With r²SCAN+rVV10, we obtain for C1 N1 Nb2 [#166] a D_calc of 7.97 g/cm3, an energy relative to the most stable decomposition products of 57 meV per atom, a cohesive energy per atom of 7.47 eV/atom and a density of states at the Fermi level of 0.29 per eV per atom.

Calculations on Br1 Cs1 F1 [#139] with r²SCAN+rVV10 yield a calculated lowest direct bandgap of 2.94 eV.

Calculations on Mg1 N3 Sr1 Ta1 [#9] with r2SCAN (remark: without LO-TO splitting) yield a highest optical phonon frequency at Γ of 878 cm⁻¹.

Calculations on BaSrTi₂O₆ (BST50) [#38] with r2SCAN yield an ε∞ (r2SCAN) of 5.53. In experiments on Ba0.5Sr0.5TiO3 (alloy, Pm-3m), the electronic permittivity is 5.48 (298 K, square of refractive index, film deposited at 50% OMR, refractive index squared).